Simulation summary

Q: What does DFT (LDA) give for Be4Br6ICl in #1?
A: The energy of mixing from Be2Br3I and Be2Br3Cl in the Cm structure is 2.287 meV/atom.